r²SCAN predicts that Na5Mg6Zn4Al5S20 [I-4] has an ion-clamped dielectric constant (r²SCAN) of 4.04.